- H interstitial in the interfacial region of Al2O3 on As-terminated (001) GaAs, 7.3 Å into the GaAs from interface 2, the lower As-terminated (001) face of GaAs against Al2O3, bonded to 1 As + 1 Ga at charge +1, bonded to 1 Ga at charge -1: r2SCAN (remark: one site in one model; shallow levels aren't counted; its depth differs with its charge) stable charge with the Fermi level at the VBM of GaAs 1 e, stable charge with the Fermi level at the CBM of GaAs -1 e